AlAs (space group F-43m), Sc on Al's site at the antiphase boundary on (110), after sliding sideways from the ideal structure, charge 0 by r2SCAN (remark: not checked against measurements; the reference site may not be converged) → segregation energy at the site closest to the fault plane (negative = bound) 0.745 eV, minimum segregation energy among sites near the fault, negative if attractive -0.122 eV